compound; space group; theory; result
ReNClF5; P2_1/m; r2SCAN+rVV10; "bulk over shear modulus 2.04; longitudinal sound speed 2.44 km/s; transverse sound speed 1.33 km/s; mean sound speed 1.48 km/s; Debye temperature 177 K; minimum lattice thermal conductivity 0.46 W/(m K)"
Ga2CrS4; P-1; r²SCAN; mean spins with what they induce (Cr) 3.91 μB
Ti5Nb2Mo2; C2/m; r²SCAN; "quadrupole coupling size (Mo) 1.49 MHz; highest NQR line (Mo) 0.433 MHz"
TlBi2ScO6; R3; r²SCAN; "energy above hull 42 meV/atom; cohesive energy 4.53 eV/atom; density 8.63 g/cm³; formation energy with spin-orbit coupling -1.658 eV/atom"